First-principles data

* AuI (gold(I) iodide) [C2/m], V_Au× center (site 2 of 2), 32-atom simulation cell, I-rich chemical potentials: rVV10 formation enthalpy -0.44 eV
* Ag2Pt3 [R-3m], V_Pt× center (next to 6 Ag and 6 Pt), 35-atom simulation cell, Pt-rich chemical potentials: DFT-r2SCAN formation enthalpy 1.63 eV
* Pt4Ti3Si4 [C2/m], V_Ti× center (14-fold site), pure-element reservoirs, 33-atom supercell: DFT-PBEsol formation enthalpy 1.81 eV
* V5TiSb2 [P-4m2], Ti_V× center (site 1 of 2), pure-element reservoirs, 32-atom supercell: DFT-HSE06 (remark: doubtful: it includes the strain energy of another functional's geometry) formation enthalpy 0.07 eV
* Al4CuNi [P-3m1], V_Al× center (12-fold site), pure-element reservoirs, 24-atom supercell: DFT-r2SCAN formation enthalpy 1.29 eV
* NbRhP [Pnma], neutral P vacancy, 24-atom cell, from the pure elements: optPBE-vdW (remark: doubtful: it includes the strain energy of another functional's geometry) formation enthalpy 2.41 eV
* RbAsO2 (rubidium metaarsenite) [Pbcm], V_Rb× center, pure-element reservoirs, 32-atom supercell: PET-OMat-S (machine-learned potential) formation enthalpy 3.00 eV
* Mg3Gd [Fm-3m], neutral Mg-on-Gd antisite, 32-atom cell, Mg-rich: MACE-MPA-0 (machine-learned potential) (remark: not the ground state) formation enthalpy 0.26 eV
* LiH3O2 [C2/m], V_H× center (site 1 of 2), pure-element reservoirs, 48-atom supercell: r2SCAN+D4 (remark: doubtful: it includes the strain energy of another functional's geometry) formation enthalpy 3.08 eV
* Pd9TaSb2 [P4/mmm], Ta_Pd× center (site 4 of 4), pure-element reservoirs, 24-atom supercell: DFT-PBEsol formation enthalpy 0.73 eV
* NiAg8In5 [Pm], neutral Ni-on-Ag antisite (site 7 of 8), 28-atom cell, from the pure elements: r2SCAN+rVV10 formation enthalpy 0.38 eV
* Au6NiMg [P4/mmm], Mg_Au× center (site 1 of 2), pure-element reservoirs, 32-atom supercell: DFT-PBEsol formation enthalpy -0.98 eV
* Pt14CoMo [P4/mmm], V_Pt× center (site 3 of 5), pure-element reservoirs, 32-atom supercell: r2SCAN+rVV10 (remark: doubtful: it includes the strain energy of another functional's geometry) formation enthalpy 1.99 eV
* FeRbS2O8 [P-3], Fe_i× center, pure-element reservoirs, 36-atom supercell: DFT-r2SCAN (remark: not the ground state; doubtful: the run may have ended in a false, metastable or unconverged electronic or spin state) formation enthalpy 1.22 eV
* Ni4Mg3P4 [C2/m], B_i× center, pure-element reservoirs, 33-atom supercell: SOGGA (remark: doubtful: it includes the strain energy of another functional's geometry) formation enthalpy 1.45 eV
* GeSi4C2 [Cm], H_i× center, pure-element reservoirs, 42-atom supercell: SCAN (remark: doubtful: it includes the strain energy of another functional's geometry) formation enthalpy 0.39 eV
* Fr2NbSeBr5 [I4mm], neutral He interstitial, 36-atom cell, from the pure elements: DFT-HSE06 (remark: doubtful: it includes the strain energy of another functional's geometry) formation enthalpy 0.16 eV
* SrRh6Ge3Si [P-6m2], neutral Ge vacancy, 33-atom cell, from the pure elements: PET-OMat-S (machine-learned potential) formation enthalpy 3.10 eV
* Zn6S3Se2Te [Cm], Te_S× center (site 1 of 3), pure-element reservoirs, 36-atom supercell: DFT-r2SCAN formation enthalpy 1.09 eV
* NbRu5NiAl5 [I-4m2], neutral Al vacancy (site 1 of 3), 24-atom cell, from the pure elements: DFT-PBEsol formation enthalpy 4.89 eV
* Zn2HgS2Se [P3m1], V_Se× center (next to 1 Hg and 3 Zn), pure-element reservoirs, 36-atom supercell: DFT-PBEsol formation enthalpy 2.33 eV
* In3AlAsSb3 [P3m1], neutral In-on-Sb antisite (site 3 of 3), 32-atom cell, from the pure elements: DFT-HSE06 (remark: doubtful: it includes the strain energy of another functional's geometry) formation enthalpy 1.73 eV
* VLiN2 [I-42d], neutral vanadium-on-Li antisite defect, pure-element reservoirs, 40-atom supercell: SevenNet-0 (machine-learned potential) formation enthalpy 0.14 eV
* Al2PtRu [P4/mmm], Al_Ru× center, pure-element reservoirs, 32-atom supercell: MS-B86bl (remark: doubtful: it includes the strain energy of another functional's geometry) formation enthalpy 2.37 eV
* PdMg2 [I41/amd], V_Mg× center (14-fold site), 48-atom simulation cell, Mg-rich chemical potentials: PET-OMAD-S (machine-learned potential) formation enthalpy 1.66 eV
* V4MgO10 [P-1], Vac_V× center (4-fold site), pure-element reservoirs, 30-atom supercell: DFT-r2SCAN formation enthalpy 9.66 eV
* RbLiZnSe2 [I-4m2], neutral Zn vacancy, 25-atom cell, from the pure elements: r2SCAN+D3(BJ)-ATM formation enthalpy 3.70 eV
* AgNCO [R-3], neutral C vacancy, 24-atom cell, from the pure elements: DFT-PBEsol formation enthalpy 0.54 eV
* Sn2Si7C [R3m], C_Si× center (site 5 of 7), pure-element reservoirs, 40-atom supercell: DFT-PBEsol formation enthalpy 1.70 eV
* PdBe12 [I4/mmm], V_Pd× center, 52-atom simulation cell, Be-rich chemical potentials: SevenNet-0 (machine-learned potential) formation enthalpy 0.93 eV
* Cd2PbSe3 [C2/c], F_i× center, pure-element reservoirs, 36-atom supercell: DFT-HSE06 (remark: doubtful: it includes the strain energy of another functional's geometry) formation enthalpy -1.42 eV
* SnGa2Mg3O8 [Cm], Sn_i× center, pure-element reservoirs, 28-atom supercell: DFT-r2SCAN formation enthalpy 7.67 eV